[DFT-r2SCAN] ZrNiCu (Cmcm): volume-normalised absorption cross-section of a small spherical particle in water over 400–700 nm = 15 μm²/μm³, volume-normalised absorption cross-section of a small spherical particle in water over 700–1350 nm = 5.3 μm²/μm³
[DFT-r2SCAN] CaPdGe3 (P2/m): volume-normalised absorption cross-section of a small spherical particle in water over 400–700 nm = 17 μm²/μm³, volume-normalised absorption cross-section of a small spherical particle in water over 700–1350 nm = 6.4 μm²/μm³
[DFT-r2SCAN] HfRhPdSn (F-43m): volume-normalised absorption cross-section of a small spherical particle in water over 400–700 nm = 13 μm²/μm³, volume-normalised absorption cross-section of a small spherical particle in water over 700–1350 nm = 7.3 μm²/μm³
[DFT-r2SCAN] CuZr4Se8 (F-43m): volume-normalised absorption cross-section of a small spherical particle in water over 400–700 nm = 16 μm²/μm³, volume-normalised absorption cross-section of a small spherical particle in water over 700–1350 nm = 2.3 μm²/μm³
[DFT-r2SCAN] Ca4AgAl3 (Pmm2): volume-normalised absorption cross-section of a small spherical particle in water over 400–700 nm = 37 μm²/μm³, volume-normalised absorption cross-section of a small spherical particle in water over 700–1350 nm = 5.7 μm²/μm³
[DFT-r2SCAN] YRuCuSi2 (I-4m2): volume-normalised absorption cross-section of a small spherical particle in water over 400–700 nm = 22 μm²/μm³, volume-normalised absorption cross-section of a small spherical particle in water over 700–1350 nm = 5.9 μm²/μm³
[DFT-r2SCAN] SrCuAu2 (R-3m): volume-normalised absorption cross-section of a small spherical particle in water over 400–700 nm = 25 μm²/μm³, volume-normalised absorption cross-section of a small spherical particle in water over 700–1350 nm = 4.1 μm²/μm³
[DFT-r2SCAN] Bi3ScO7 (C2221): volume-normalised absorption cross-section of a small spherical particle in water over 400–700 nm = 9.2 μm²/μm³, volume-normalised absorption cross-section of a small spherical particle in water over 700–1350 nm = 8.7 μm²/μm³
[DFT-r2SCAN] Ti4GaC2Bi (P-6m2): volume-normalised absorption cross-section of a small spherical particle in water over 400–700 nm = 15 μm²/μm³, volume-normalised absorption cross-section of a small spherical particle in water over 700–1350 nm = 5.4 μm²/μm³
[DFT-r2SCAN] Hf5Rh4Zn (P4/mmm): volume-normalised absorption cross-section of a small spherical particle in water over 400–700 nm = 20 μm²/μm³, volume-normalised absorption cross-section of a small spherical particle in water over 700–1350 nm = 5.8 μm²/μm³
[DFT-r2SCAN] Y6RhPd2 (Immm): volume-normalised absorption cross-section of a small spherical particle in water over 400–700 nm = 19 μm²/μm³, volume-normalised absorption cross-section of a small spherical particle in water over 700–1350 nm = 5.2 μm²/μm³
[DFT-r2SCAN] Ca2Pd2As (Immm): volume-normalised absorption cross-section of a small spherical particle in water over 400–700 nm = 18 μm²/μm³, volume-normalised absorption cross-section of a small spherical particle in water over 700–1350 nm = 5.6 μm²/μm³
[DFT-r2SCAN] Ni20Sn3B6 (Fm-3m): volume-normalised absorption cross-section of a small spherical particle in water over 400–700 nm = 17 μm²/μm³, volume-normalised absorption cross-section of a small spherical particle in water over 700–1350 nm = 5.9 μm²/μm³
[DFT-r2SCAN] Y2Ni4GeSi3 (P-4m2): volume-normalised absorption cross-section of a small spherical particle in water over 400–700 nm = 21 μm²/μm³, volume-normalised absorption cross-section of a small spherical particle in water over 700–1350 nm = 7.1 μm²/μm³
[DFT-r2SCAN] lacunar spinel GaTa4Se8: volume-normalised absorption cross-section of a small spherical particle in water over 400–700 nm = 8.3 μm²/μm³, volume-normalised absorption cross-section of a small spherical particle in water over 700–1350 nm = 2.8 μm²/μm³
[DFT-r2SCAN] Yb4As2O (I4/mmm): volume-normalised absorption cross-section of a small spherical particle in water over 400–700 nm = 11 μm²/μm³, volume-normalised absorption cross-section of a small spherical particle in water over 700–1350 nm = 9.5 μm²/μm³
[DFT-r2SCAN] Mg4Ag2ZnGa2 (P-1): volume-normalised absorption cross-section of a small spherical particle in water over 400–700 nm = 7.9 μm²/μm³, volume-normalised absorption cross-section of a small spherical particle in water over 700–1350 nm = 2.7 μm²/μm³
[DFT-r2SCAN] Heusler CeCu2In: volume-normalised absorption cross-section of a small spherical particle in water over 400–700 nm = 19 μm²/μm³, volume-normalised absorption cross-section of a small spherical particle in water over 700–1350 nm = 5.7 μm²/μm³
[DFT-r2SCAN] MgZn13 (Fm-3c): volume-normalised absorption cross-section of a small spherical particle in water over 400–700 nm = 5.9 μm²/μm³, volume-normalised absorption cross-section of a small spherical particle in water over 700–1350 nm = 1.7 μm²/μm³
[DFT-r2SCAN] Ru3Ir7 (C2/m): volume-normalised absorption cross-section of a small spherical particle in water over 400–700 nm = 6.6 μm²/μm³, volume-normalised absorption cross-section of a small spherical particle in water over 700–1350 nm = 2.0 μm²/μm³
[DFT-r2SCAN] La3In4Ga2 (C2/m): volume-normalised absorption cross-section of a small spherical particle in water over 400–700 nm = 14 μm²/μm³, volume-normalised absorption cross-section of a small spherical particle in water over 700–1350 nm = 5.9 μm²/μm³
[DFT-r2SCAN] Zr5Fe4Rh (P4/mmm): volume-normalised absorption cross-section of a small spherical particle in water over 400–700 nm = 13 μm²/μm³, volume-normalised absorption cross-section of a small spherical particle in water over 700–1350 nm = 5.8 μm²/μm³
[DFT-r2SCAN] Ba2Pd (Pnma): volume-normalised absorption cross-section of a small spherical particle in water over 400–700 nm = 23 μm²/μm³, volume-normalised absorption cross-section of a small spherical particle in water over 700–1350 nm = 10 μm²/μm³
[DFT-r2SCAN] Ca2NiAg (Amm2): volume-normalised absorption cross-section of a small spherical particle in water over 400–700 nm = 24 μm²/μm³, volume-normalised absorption cross-section of a small spherical particle in water over 700–1350 nm = 6.6 μm²/μm³